DFT results

crystal & functional & interatomic distance from aluminum to the oxygen atom of the leaving ligand in the reactant [Å] & total bond order to the leaving ligand (Wiberg-Mayer analysis) & reciprocal of the compliance constant of the bond that breaks [N/m] & total Bader charge of the departing ligand in the reactant complex [e] & bond snapping energy (electronic, unrelaxed fragments) [kJ/mol] \\
\hline
gas-phase reaction AlF3(OMe2) → AlF3 + Me2O & PBE0-D3(BJ) & 1.898 & 0.36 & 154 & 0.04 & 186 \\